{"formula": "clean AlN(10-10)", "case": "etch step *NH + HF(g) → F (on 1 Al) + *NH-H (HF splitting its H-F bond; once the site has reacted with 1 HF), surface area of 0.93 nm² per cell", "xc": "r2SCAN+rVV10", "new nitrogen–hydrogen bond length in the product [Å]": 1.03}
{"formula": "dissociative electron capture by gaseous ScH₂(NH₂) to give ScH(NH₂)⁻ and atomic hydrogen", "xc": "PBE0-D3(BJ)//ωB97X-D3(BJ)", "remark": "not checked against measurements", "thermochemical onset at 0 K [eV]": 2.36}
{"formula": "cubic CoAl (cobalt aluminide)", "sg": "Pm-3m, No. 221", "case": "free-standing (110) slab, 0.8 nm thick,, 4 ML thick", "xc": "RPBE on rescaled PBEsol geometries", "remark": "not checked against measurements", "E − E_bulk per atom at 0 K [eV atom⁻¹]": 0.364, "excess energy normalized by the nominal surface area at 0 K [J/m^2]": 2.00}
{"formula": "amorphous indium gallium zinc oxide with an atomic ratio of In:Ga:Zn = 3:1:2", "case": "In atom (neighbours O at 2.13, 2.17, 2.17, 2.17, 2.22 and 2.27 Å; nearest metal Zn at 2.91 Å), undefected host, quenched structure no. 2", "xc": "LAK ΔSCF on r2SCAN geometries", "remark": "not checked against measurements; a learned potential made the glass", "In 3d core-level shift (CLS) from the mean In binding energy in the pristine film [eV]": -0.24}